Calculations on Fm-3m Ba2MgWO6(111) on Pnma K2SO4(100) with r2SCAN+rVV10 with HSE06 band edges yield an Ev(film) - Ev(substrate) of 1.83 eV and an Ec(film) - Ec(substrate) of -1.46 eV. With r2SCAN+rVV10 with HSE06 band edges, we obtain for the Fm-3m MgO(100)/R3c BaB2O4(11-20) heterojunction an Ev(film) - Ev(substrate) of 1.07 eV and an Ec(film) - Ec(substrate) of 1.03 eV. With r2SCAN+rVV10, we obtain for a film of Fm-3m YSb(100) on Pnma NiSi(111) an ideal work of separation of 1.95 J/m2, a minimum atom–atom distance between film and substrate of 2.49 Å and a Φ(film) − Φ(substrate) of -0.44 eV. Calculations on WIr on Ge(111) with DFT (r2SCAN) yield an interfacial energy σ of 0.83 J/m2. Calculations on Zr5Si3 on ZnSe(001) with DFT (r2SCAN) yield an interfacial energy σ of 0.14 J/m2. With r2SCAN+rVV10, we obtain for a film of Pbca PdS2(001) on Fm-3m MnSe(100) an ideal work of separation of 0.62 J/m2, a minimum atom–atom distance between film and substrate of 2.82 Å and an interfacial dipole energy of -0.20 eV. Calculations on P6/mmm LaGa2(0001) on R-3 CrBr3(0001) with r2SCAN+rVV10 with HSE06 band edges (remark: this method failed a lab check: a barrier's change between two metals on one substrate) yield an electron injection barrier of 1.07 eV and a hole injection barrier of 1.93 eV. With r2SCAN+rVV10, we obtain for a film of Fm-3m CaTe(100) on I-42m Cu2HgSiTe4(001) an ideal work of separation of 0.62 J/m2, a minimum atom–atom distance between film and substrate of 2.77 Å and an interfacial dipole energy of -0.60 eV. With DFT (r2SCAN), we obtain for PtGa2 on CdSe(000-1) an interfacial energy σ of 0.38 J/m2. With r2SCAN+rVV10 with HSE06 band edges, we obtain for the Ibam Ba2ZnBi2(110)/P42/mbc PdSe(110) heterojunction an Ev(film) - Ev(substrate) of 0.86 eV and an Ec(film) - Ec(substrate) of -0.02 eV. With r2SCAN+rVV10, we obtain for a film of I-43d Y2C3(110) on I-42d CuInSe2(110) (remark: this method failed a lab check: work of separation) an ideal work of separation of 2.02 J/m2. With r2SCAN+rVV10 with HSE06 band edges, we obtain for Imma Zn2SnO4(001) [spinel (100)] on Pnma MoO3(100) an Ev(film) - Ev(substrate) of 1.74 eV and an Ec(film) - Ec(substrate) of 1.35 eV.